First-principles data

According to LDA, Ta3FeRh2 (P4/mmm, No. 123) has a density of states within about 0.2 eV of the Fermi level of 0.985 states/eV per atom. At the r²SCAN level, LaLi4Ag2 (I4/mmm, No. 139) shows a density of states within about 0.2 eV of the Fermi level of 0.575 states/eV per atom. According to HSE, Hf2MoC3 (P-3m1, No. 164) has a density of states within about 0.2 eV of the Fermi level of 0.170 states/eV per atom. According to optB88-vdW, Cu5AgSi (P4/mmm) (on the lattice of Pd5AgSi) has a density of states within about 0.2 eV of the Fermi level of 0.398 states/eV per atom. According to HSE12s, Ca2ZnSn (P4/mmm, No. 123) has a density of states within about 0.2 eV of the Fermi level of 0.368 states/eV per atom and a mean Fermi velocity of 7.448 10⁵ m/s. According to HISS, SrPdAl3 (I4mm, No. 107) (strained +1.12% in shear between [001] and [110]) has a density of states within about 0.2 eV of the Fermi level of 0.332 states/eV per atom, an energy relative to the unstrained cell of 0.219 meV/atom and a shear stress of 0.364 GPa. At the MS-B86bl level, ErFe2Si2 (I4/mmm, No. 139) ((001)-plane biaxial strain: +2%, cell clamped out of plane) (remark: doubtful) shows a density of states within about 0.2 eV of the Fermi level of 1.499 states/eV per atom, a spin polarisation near the Fermi level of -58.52 % and a largest spin moment on one atom of 2.598 μB. According to r²SCAN, Cd5SSe2Te2 (R3m, No. 160) has a density of states within about 0.2 eV of the Fermi level of 0.160 states/eV per atom.